Calculated properties

Compound; Symmetry; Case; Theory; Resistivity–mean free path product in the basal plane [10⁻¹⁶ Ω m²]; ρλ figure of merit for c-axis transport [10⁻¹⁶ Ω m²]
AuZn2Al; I-4m2; on the lattice of CuZn2Al; DFT (PBEsol); 7.781; 7.511